DFT results

crystal  symmetry  system  theory  remark  result
monoclinic yttrium ruthenium lead silicide (YRuPbSi)  P21/m, No. 11  -  r²SCAN  -  theoretical band gap 0.00 eV
tetragonal Y5RhAu4 intermetallic  P4/mmm, No. 123  -  PBEsol  -  bulk elastic modulus 101 GPa
hexagonal vanadium indium aluminum carbide (V4InAlC2)  P-6m2, No. 187  neutral Al-on-vanadium antisite defect (Al_{V}) (site 2 of 2), 32-atom cell, from the pure elements  HSE06  doubtful: it includes the strain energy of another functional's geometry  defect formation enthalpy ΔHf 1.46 eV
FeCoNi3  I4mm  (110) surface, 6.9 Å film  TM  -  magnetization M 1.33 μB/atom
orthorhombic Rh3Zn2Al intermetallic  Cmmm, No. 65  neutral missing Zn atom (VZn) (site 3 of 3), 36-atom cell, from the pure elements  HSE06  doubtful: it includes the strain energy of another functional's geometry  defect formation enthalpy ΔHf 3.26 eV
tetragonal ScCuGa2 intermetallic  P4/mmm, No. 123  Nb dopant on a Sc site (NbSc), 1 in 8  r2SCAN+SOC  -  ΔE_sub 0.38 eV
NbMo3SSe7  P3m1  -  SCAN+rVV10  -  density of states within about 0.4 eV of the Fermi energy 0.207 states/eV per atom
rhombohedral TiCoAl2 intermetallic  R-3m, No. 166  -  r²SCAN  -  lattice parameter along the a axis 2.779 angstrom; lattice parameter c 26.11 angstrom; ρ_calc 4.586 g/cm^3; average nearest-neighbor distance ⟨dNN⟩ 2.610 angstrom; closest atom–atom distance 2.554 angstrom
Ti6FeIn2  P-62m  neutral Fe-on-In antisite, 27-atom cell, from the pure elements  LDA  doubtful: it includes the strain energy of another functional's geometry  defect formation enthalpy ΔHf 1.05 eV
monoclinic zinc tantalate  C2/m, No. 12  -  PET-OMat-S (machine-learned potential)  -  Debye temperature (elastic) 307.2 K
trigonal MgCd5STe5  P3m1, No. 156  neutral Cd-on-Te antisite defect (CdTe) (site 1 of 5), 36-atom cell  B1WC  -  theoretical widest DOS gap near the Fermi level EF 0.807 eV; theoretical electronic gap between occupied and empty levels 0.000 eV; highest spin magnetic moment among all atomic sites 0.160 Bohr magnetons
CsHgBrICl  P21/m  -  SevenNet-0 (machine-learned potential)  doubtful: it relaxed to a cell whose proportions differ from the given one's by over 8%  volume 48.3 Å^3/atom
tetragonal rubidium cobalt selenide (RbCo2Se2)  I4/mmm, No. 139  (101) slab, 3.7 Å film  HISS  doubtful: this k-mesh is coarse for a metal  vacuum work function 4.28 eV
hexagonal molybdenum gallium carbide (Mo2Ga2C)  P63/mmc, No. 194  Re dopant on a Mo site (ReMo), 1 in 16  HSE06  -  density of states within about 0.4 eV of the Fermi energy 0.285 states/eV per atom
TiNb3C2As2  P3m1  (11-20) surface, 4.9 Å film  PBEsol  -  γ_surf 2.50 J m⁻²
HfTa4Si3  I4/mcm  (101) surface, 11.3 Å film  r²SCAN  -  average nearest-neighbor distance ⟨dNN⟩ 2.602 angstrom; z_max − z_min of the slab's atomic positions 9.721 angstrom; closest atom–atom distance 2.517 angstrom
CaY3  P-6m2  -  HSE06  doubtful: it includes the strain energy of another functional's geometry  E_f 0.05 eV per atom
orthorhombic ScMo2Al2In2 intermetallic  Imm2, No. 44  -  MACE-MPA-0 (machine-learned potential)  -  bulk elastic modulus 130 GPa
tetragonal CoCu3Al4 intermetallic  P4/mmm, No. 123  -  MACE-MPA-0 (machine-learned potential)  -  Hill shear modulus 45.75 GPa; Young's modulus (Voigt–Reuss–Hill average) 123.4 GPa; c11 178.9 GPa; c12 122.3 GPa; c13 123.7 GPa; c33 140.6 GPa
orthorhombic tantalum niobium nitride (Ta6NbN7)  Amm2, No. 38  neutral missing N atom (VN) (site 4 of 4), 28-atom cell, from the pure elements  HSE06  doubtful: it includes the strain energy of another functional's geometry  defect formation enthalpy ΔHf 5.14 eV
tetragonal hafnium iron germanide (HfFe4Ge6)  I-42m, No. 121  (001) slab, 8.6 Å film  HISS  -  theoretical band gap 0.63 eV
hexagonal chromium indium aluminum carbide (Cr4InAlC2)  P-6m2, No. 187  (11-20) slab, 4.3 Å film  PBEsol  -  vacuum work function 4.13 eV
monoclinic barium palladium germanide (Ba3Pd2Ge4)  C2/m, No. 12  -  r²SCAN  -  lattice parameter along the a axis 12.68 angstrom; b lattice parameter 4.227 angstrom; lattice parameter c 9.166 angstrom; ρ_calc 6.214 g/cm^3; average nearest-neighbor distance ⟨dNN⟩ 2.815 angstrom; angle β between the conventional lattice vectors a and c 95.25 degrees
tetragonal magnesium thallium tin telluride (MgTl2SnTe4)  I-42m, No. 121  neutral missing Sn atom (VSn), 32-atom cell  HSE06  -  theoretical widest DOS gap near the Fermi level EF 0.769 eV; theoretical electronic gap between occupied and empty levels 0.769 eV